With r2SCAN meta-GGA, we obtain for cubic ZrO2 (Fm-3m) (remark: doubtful: it includes the strain energy of another functional's geometry) a structural energy difference relative to the P42/nmc form of 32.98 meV atom⁻¹.

With r2SCAN+D3(BJ), we obtain for HfO2 (Pca21) a structural energy difference relative to the P42/nmc form of -26.87 meV atom⁻¹.

Calculations on zirconium disulfide (P21/c) with r2SCAN meta-GGA yield a structural energy difference relative to the P42/nmc form of -175.3 meV atom⁻¹.

With r2SCAN meta-GGA, we obtain for 1T-GeS2 (P-3m1) (remark: doubtful: it includes the strain energy of another functional's geometry) a structural energy difference relative to the P42/nmc form of 98.13 meV atom⁻¹.